DFT results

PBE predicts that a neutral Ga vacancy defect in wurtzite gallium(III) nitride (supercell of 36 atoms) has a net spin magnetic moment per cell of 3 μB and a largest atomic spin magnetic moment of 0.482 μB.
PBEsol predicts that a sheet of Sb2S3 has a VBM depth below vacuum of 6.07 eV.
LDA gives InAl2Sc3N6 (space group C2/m, no. 12) a ΔH_mix relative to ScInN2 (C2/m) and ScAlN2 (C2/m) of 43.06 meV/atom.
r2SCAN predicts that SnTi2O6 (space group C222, no. 21) (remark: doubtful) has a m_h* (harmonic average over directions) of 2.748 m₀.
WC gives Tl3AsSe3 (space group R3m) a calculated band gap E_g of 0.22 eV. Measurements on it find a band gap of 1.3 eV.
r2SCAN gives PtSn4 (space group C2/c) a density of states within about 0.4 eV of the Fermi energy of 0.325 states/eV per atom.
LDA predicts that the (11-20) surface of Si3Ge2Sn (space group P3m1) (8.1 Å film, hydrogen-capped) (remark: doubtful: it includes the strain energy of another functional's geometry) has a surface formation energy with respect to the bulk and H2 molecules of 0.025 J m-2.
PBE+D3(BJ) predicts that In substituting for Ge in rhombohedral CsGeBr3 (space group R3m) (1 in 7) (remark: doubtful: it includes the strain energy of another functional's geometry) has a substitution energy of -0.06 eV.
PBEsol predicts that TiZrN2 (space group Pmmn, no. 59) has a density of states within about 0.4 eV of the Fermi energy of 0.381 states/eV per atom.
r2SCAN+D3(BJ)-ATM predicts that a neutral Si vacancy (site 1 of 2) in MgZnSi2N4 (space group Pc) (32-atom cell) has a net spin magnetic moment per cell of 4 μB and a largest atomic spin magnetic moment of 0.565 μB.
PBEsol predicts that AuNi (space group R-3m, no. 166) has a magnetization M of 0.23 Bohr magnetons per atom.
PBEsol predicts that GaAl2Li3O6 (space group C2/m, no. 12) has an effective mass of electrons of 0.52 m₀.
optB88-vdW gives a neutral N vacancy defect (next to 2 In, 3 Sc and 1 Y) in InSc2YN4 (space group C2/m, no. 12) (32-atom host supercell, chemical potentials taken from the elemental phases) (remark: doubtful: it includes the strain energy of another functional's geometry) a formation energy E_f of 3.11 eV.
PBEsol gives a neutral C vacancy defect (next to 3 Ta and 3 W) in WTa3C2 (space group P3m1, no. 156) (supercell of 24 atoms) an average outward movement of the atoms coordinating the defect site of 0.002 Å and a maximum atomic displacement in the host lattice of 0.041 Å.
HSE06@PBE gives hafnium orthosilicate (space group Cmmm, no. 65) a calculated band gap E_g of 3.82 eV. Experiment gives HfSiO4 (amorphous) a band gap of 6.0 eV.
LDA predicts that hexagonal close-packed yttrium has a density of states within about 0.4 eV of the Fermi energy of 1.713 states/eV per atom.
PBE+D3(BJ) gives a free-standing 2D crystal of VAlSe4 (space group P2/m, no. 10) (2-layer stack) a cleaving energy of 0.50 J m-2.
r2SCAN gives Ni6ScC2S2 (space group Pm, no. 6) (remark: doubtful: it includes the strain energy of another functional's geometry) an E_f of -0.26 eV per atom.
HSEsol gives ScGeBiTe4 (space group R3m, no. 160) a calculated direct band gap of 1.189 eV.
SevenNet-0 (machine-learned potential) predicts that a free-standing 2D crystal of ZrSeTe (space group P3m1, no. 156) (1L nanosheet) (remark: doubtful: it includes the strain energy of another functional's geometry) has an E_f of -1.11 eV per atom.
LDA gives N substituting for O in montroydite (HgO) (space group Pnma) (1 in 16) a net spin magnetic moment per cell of 1 μB and a largest atomic spin magnetic moment of 0.662 μB.
AM05 predicts that the (001) surface plane of Th2S3-type titanium sesquioxide (slab thickness = 12.3 Å) has a calculated band gap E_g of 0.00 eV. As measured, bulk Ti2O3 (corundum, R-3c) has a band gap of 0.2 eV (approximate, semiconducting phase below 390 K).
PBEsol gives the (100) surface plane of Ru2CSi (space group P21, no. 4) (slab thickness = 13.2 Å) a density of states within about 0.2 eV of the Fermi energy of 0.470 states/eV per atom.
PBE+D3(BJ) gives IrAsI (space group P3m1, no. 156) an E_f of -0.10 eV per atom.
SevenNet-l3i5 (machine-learned potential) predicts that Ni4YB (space group P6/mmm, no. 191) has an average volume per atom of 12.4 Å³/atom.
PBEsol predicts that AlNaK2AsP (space group Ima2, no. 46) (remark: doubtful: it includes the strain energy of another functional's geometry) has an E_f of -0.55 eV per atom.
PET-OMat-S (machine-learned potential) predicts that In-site Zn (site 3 of 3) in In3ScO6 (space group R3, no. 146) (1 out of 12) has a substitution energy of 1.58 eV.
PBE gives the (11-20) surface plane of BiNbLi2O6 (space group R-3, no. 148) (slab thickness = 10.5 Å) a mean nearest-neighbor separation of 1.957 Å, a film thickness t from the outermost nuclear positions of 9.791 Å and a shortest interatomic contact of 1.775 Å.
rSCAN predicts that a slab cut parallel to the (001) plane of Ta2HfGe2Si4 (~13 Å thick, indexed on the ordered crystal's axes) has an electron work function of 4.33 eV.
HSE06@PBE predicts that the (110) surface of zinc-blende CdTe (space group F-43m) (9.4 Å film) has a calculated direct band gap of 2.011 eV. In experiments on bulk CdTe (F-43m), the band gap is 1.47 eV (300 K).
PBE gives a neutral Ta vacancy (site 2 of 2) in LuYTa2O8 (space group P2) (24-atom cell) a net spin magnetic moment per cell of 1 μB and a largest atomic spin magnetic moment of 0.207 μB.
PBEsol predicts that the (10-10) surface plane of PtSeTe (space group P-3m1, no. 164) (slab thickness = 17.0 Å) has a density of states within about 0.2 eV of the Fermi energy of 0.428 states/eV per atom.